{"compound": "Br5 Fe1 Tl1", "space_group": "#2", "method": "r2SCAN+U+rVV10", "energy above hull [meV/atom]": 71, "density [g/cm³]": 4.53, "formation energy with spin-orbit coupling [eV/atom]": -0.599}
{"compound": "C16H11N5S2", "space_group": "#2", "method": "r2SCAN+rVV10", "mean Bader basin volume (C) [Å³]": 10.3, "mean Bader basin volume (H) [Å³]": 6.0, "mean Bader basin volume (N) [Å³]": 14.5, "mean Bader basin volume (S) [Å³]": 25.3}
{"compound": "As2 Ni4 Tm1", "space_group": "#136", "method": "r²SCAN", "interband ε2 (0.5 eV)": 100, "interband ε2 (0.75 eV)": 58, "interband ε2 (1 eV)": 28, "interband ε2 (1.25 eV)": 24, "interband ε2 (1.5 eV)": 19, "interband ε2 (2 eV)": 14}
{"compound": "ordered Mg0.5Cd0.5PuO4", "space_group": "#65", "method": "r²SCAN", "sizes of spin moments (with spin-orbit coupling, Pu) [μB]": 1.78}
{"compound": "Gd6RuCl10", "space_group": "P-1", "method": "r2SCAN+rVV10 shifted to the HSE06 gap", "refractive index at long wavelengths": 2.55, "electronic permittivity": 6.52, "refractive index at 589 nm": 2.14, "birefringence at long wavelengths": 0.353, "birefringence at 589 nm": 1.042, "onset of direct absorption at 1 per μm [eV]": 0.75}
{"compound": "Co1 O8 S2 Sr1", "space_group": "#148", "method": "HSE", "sizes of the largest moments within atomic spheres (Co) [μB]": 2.67}
{"compound": "Fe3OF7", "space_group": "Cc", "method": "HSE", "calculated band gap [eV]": 4.01}
{"compound": "In7Bi5", "space_group": "Cm", "method": "r2SCAN+rVV10", "mean Bader charge (In) [e]": 0.14, "mean Bader charge (Bi) [e]": -0.19}